First-principles data

Compound  Symmetry  System  Functional  Result  measured
CoNi$_{3}$Cu$_{2}$Sn$_{2}$  #69  external pressure of 1.5 GPa  WC  DOS near E$_{F}$ (about ±0.2 eV) 0.450 states/eV per atom  -
TiRu$_{5}$Si$_{4}$  #123  -  PBEsol+SOC  DOS near E$_{F}$ (about ±0.2 eV) 0.286 states/eV per atom  -
SrNi$_{2}$Al  #166  -  r²SCAN  DOS near E$_{F}$ (about ±0.2 eV) 0.564 states/eV per atom; average v$_{F}$ 4.228 10⁵ m/s; Drude plasma energy ħω_p averaged over directions 4.757 eV; intraband plasma energy for polarisation parallel to the basal plane 5.652 eV; unscreened plasma frequency along c 1.996 eV; product of resistivity and electron mean free path, averaged over directions 12.80 10⁻¹⁶ Ω m²  -
Sc$_{3}$ZnIn$_{3}$Si$_{2}$  #189  -  AM05  DOS near E$_{F}$ (about ±0.2 eV) 0.577 states/eV per atom  -
BaCoNiP$_{2}$  #119  -  rev-vdW-DF2+SOC  DOS near E$_{F}$ (about ±0.2 eV) 0.920 states/eV per atom; largest on-site spin moment 0.296 Bohr magnetons; maximum absolute local orbital moment 0.024 Bohr magnetons  -
ordered In$_{0.5}$Ga$_{1.5}$AsBi  #38  -  r²SCAN  DOS near E$_{F}$ (about ±0.2 eV) 0.035 states/eV per atom  -
TaMn  #221  -  vdW-DF3-opt2  DOS near E$_{F}$ (about ±0.2 eV) 0.274 states/eV per atom; average v$_{F}$ 6.470 10⁵ m/s  -
SiSn  Pmna  -  r²SCAN  DOS near E$_{F}$ (about ±0.2 eV) 0.077 states/eV per atom  -
Ta$_{3}$Rh$_{5}$  #65  (001) biaxial strain, ε = -0.8%  WC  DOS near E$_{F}$ (about ±0.2 eV) 0.813 states/eV per atom  -
TiHf$_{2}$Ga  #123  -  vdW-DF-cx  DOS near E$_{F}$ (about ±0.2 eV) 0.836 states/eV per atom  -
Mg$_{3}$Pd$_{3}$In  #166  -  r²SCAN  DOS near E$_{F}$ (about ±0.2 eV) 0.351 states/eV per atom  -
D03 triiron silicide  -  -0.8% axial strain in the [001] direction  LDA+SOC  DOS near E$_{F}$ (about ±0.2 eV) 0.977 states/eV per atom; largest on-site spin moment 2.425 Bohr magnetons; maximum absolute local orbital moment 0.050 Bohr magnetons  unstrained Fe3Si (D03, Fm-3m): ordered moment = 2.3 μB (for Fe, B site, approximate, neutron diffraction)